Calculated properties

hexagonal GaN (P63mc) with Bi substituting for 6.25% of the N atoms (2.7×10²¹ cm⁻³) (periodic dopants in the neutral charge state, lattice vectors of the r2SCAN-relaxed undoped host, spin-orbit effects omitted) was studied in TASK on r2SCAN geometries (remark: not checked against measurements), where its theoretical second in-gap impurity band from the bottom, centroid E − E_VBM equals 1.44 eV, its theoretical lower edge of the second-lowest in-gap impurity band relative to the valence band maximum equals 1.08 eV, its theoretical E_top of the second-lowest in-gap impurity band − E_VBM equals 2.86 eV, its band filling of the second-lowest impurity band inside the gap equals 100 %, its percentage of the second-lowest gap impurity band residing on the Bi atom equals 36 % and its bismuth-neighbour weight of the 2nd-lowest impurity band in the gap equals 22 %.